{"formula": "MgZnO2", "sg": "Pm", "case": "[001]–[010] shear strain: +2.25%", "xc": "AM05", "electron effective mass [m_e]": 0.25}
{"formula": "defect chalcopyrite mercury gallium selenide", "case": "-2% (110) biaxial strain", "xc": "GLLB-SC", "electron effective mass [m_e]": 0.14}
{"formula": "Pb4SSeTe2", "sg": "Pmm2", "xc": "r2SCAN meta-GGA", "remark": "doubtful: the result may have an error that comes from the set-up or the analysis", "electron effective mass [m_e]": 0.18}
{"formula": "greenockite (cadmium sulfide)", "xc": "PBE+D4", "electron effective mass [m_e]": 0.13, "experimental value": "electron mass 0.2 m_e (0 K)"}
{"formula": "Sr2PbTi3O9", "sg": "P4/mmm", "case": "+1% (001) biaxial strain", "xc": "DFT (PBE)", "remark": "doubtful: the result may have an error that comes from the set-up or the analysis", "electron effective mass [m_e]": 0.64}
{"formula": "wurtzite tin carbide", "sg": "P63mc", "case": "+1.5% (0001) biaxial strain", "xc": "GLLB-SC", "electron effective mass [m_e]": 0.07}
{"formula": "LuGa2AlSe6", "sg": "R3", "xc": "r²SCAN+rVV10", "electron effective mass [m_e]": 0.08}
{"formula": "AuSbSSe", "sg": "R3m", "xc": "LAK", "electron effective mass [m_e]": 0.25}